Calculated properties

Calculations on monoclinic Ta3SBr7 (Cm) (uniaxially strained by -3% along [010]) with OFR2 yield a median photon energy of the optical transitions of 4.742 eV.
Calculations on trigonal Cd7HgS6Se2 (P3m1) with r2SCAN yield a median photon energy of the optical transitions of 5.635 eV.
With r2SCAN, we obtain for hexagonal CsYO2 (P6_3/mmc) a median photon energy of the optical transitions of 9.437 eV.
Calculations on alpha-tellurium dioxide (P4_12_12) with r2SCAN yield a median photon energy of the optical transitions of 6.503 eV.
Calculations on monoclinic CrNa3H6 (C2/m) (biaxial ε∥ = -0.5%, (001) plane) with HSE06+BSE yield a median photon energy of the optical transitions of 6.080 eV.
Calculations on tetragonal CuThNO (P4/nmm) with BEEF-vdW yield a median photon energy of the optical transitions of 4.345 eV.
Calculations on orthorhombic Ga3InAsSb3 (Amm2) (same cell size and shape as InAl3AsSb3) with r2SCAN yield a median photon energy of the optical transitions of 3.122 eV.
With HSE06+BSE, we obtain for Li4CdN2 (C2/m) (+1.2% biaxial strain in the (0001) plane) a median photon energy of the optical transitions of 4.192 eV.